Computed values

Within ωB97M-V/SMD//B3LYP-D4 with no outer waters, [La(SO₄)(H₂O)₇]⁺ dissolved in water (capped square antiprismatic, singlet, ligand bound by 2 sulfuryl O; ligand, in any protonation state: sulfate) is found to have a lowest Wiberg bond order from La to the ligand's sulfuryl O of 0.29, a highest Wiberg bond order from La to the ligand's sulfuryl O of 0.31, a lowest Wiberg bond order from La to water of 0.24 and a highest Wiberg bond order from La to water of 0.25.